crystal	case	functional	remark	log10 of the uptake rate ratio of Co(0001) to SiO2 at 150 °C	log10 of the uptake rate ratio of Co(0001) to SiO2 at 250 °C	log10 of the uptake rate ratio of Co(0001) to SiO2 at 350 °C
pristine Co(0001) compared to a-SiO2 with a surface OH density of 4.1 per nm²	initial uptake of Co(CO)3(NO) with no inhibitor, partial pressure of the precursor: 10 Pa	transition-state theory on r2SCAN+rVV10 (no better than guessing on published processes)	this method missed its lab check on sticking probabilities; first steps on ideal surfaces, not a film's selectivity; one patch of a glass that a learned potential made; the slab has a lower form; this approach missed its lab check on selectivity; uptake on Co(0001) may be too high	14.7	12.6	11.0